Simulation summary

Task: estimate the HSE06 hybrid DFT result for LiAgFe2Te4 (Pm, #6).
Answer: calculated VBM–CBM gap 1.19 eV

Q: What does GGA-PBE give for LiLa2FeO6 (R-3, #148)?
A: The maximum atomic magnetic moment μ_max is 2.19 μ_B, the μ_0M_s is 0.00 T and the magnetic energy difference ΔE = E_other − E_FM (lowest-energy other order) is -16 meV per magnetic atom.

Q: What does r2SCAN+U+rVV10 give for CsMg2Cl5 (P-62m, #189)?
A: The total magnetic moment per atom is 0.00 μB/atom.

Q: What does r2SCAN meta-GGA give for Li2ZnSn (Fm-3m)?
A: The total magnetic moment per atom is 0.00 μB/atom.